At the PBEsol level, rock salt silver monochloride [No. 225] (+0.75% uniaxial strain parallel to [110]) (remark: doubtful) shows a hole conductivity effective mass (directional harmonic mean) of 0.632 m0.
According to r2SCAN, Hg5S3Te2 [No. 160] has a lowest ω_opt(Γ) (< 0 if imaginary) of 11.69 cm-1.
According to PBE, MnVO4 [No. 65] (under biaxial strain of +2% in the (001) plane) (remark: doubtful) has a DOS within ~0.2 eV of EF of 0.439 states/eV per atom, a spin polarization near the Fermi level of 10.69 % and an energy relative to the unstrained structure of 7.728 meV atom⁻¹.
According to r2SCAN, Na3B2Ta2NbO12 [No. 38] has a hole conductivity effective mass (directional harmonic mean) of 1.978 m0.
At the r2SCAN level, CuMgSe2 [R3m] shows a volume per atom of 23.2 A^3/atom.
According to MACE-MPA-0 (machine-learned potential), Pb2ZrTiO6 (lead zirconate titanate 50/50) [No. 99] has a volume per atom of 14.7 A^3/atom.
At the PBE level, Fe2Pt3Ni3 [No. 99] (+2% uniaxial strain parallel to [001]) shows a DOS within ~0.2 eV of EF of 0.875 states/eV per atom, a spin polarization near the Fermi level of -60.17 % and a largest local magnetic moment (spin contribution) of 3.035 Bohr magnetons.
According to PBEsol, In2Ga4AlSb7 [No. 44] has a formation energy per atom of -0.09 eV/atom.